Simulation summary

formula  symmetry  method  result
K2Cu2ThSe4  C2/m  r2SCAN+rVV10  density of states effective mass for electrons 1.1 m_e; NC (300 K) 2.9e+19 cm^-3; splitting between the lowest and second-lowest conduction bands 0.90 eV; hole eff. mass 0.99 m_e; m*_DOS,h 2.4 m_e; effective valence band density of states (300 K) 9.3e+19 cm^-3
CaNbO3  P-1  r²SCAN  11 component of the elastic stiffness tensor in Voigt notation 237 GPa; 12 component of the elastic stiffness tensor in Voigt notation 118 GPa; 13 component of the elastic stiffness tensor in Voigt notation 86.2 GPa; 22 component of the elastic stiffness tensor in Voigt notation 243 GPa; 23 component of the elastic stiffness tensor in Voigt notation 90.1 GPa; 33 component of the elastic stiffness tensor in Voigt notation 211 GPa
RaSeO3  P2_1/m  HSE  calculated bandgap 5.40 eV
TiVCo  Cmcm  r²SCAN  Ti-3d N(EF) per eV per Ti atom 0.72; V-3d N(EF) per eV per V atom 0.77; Co-3d N(EF) per eV per Co atom 0.27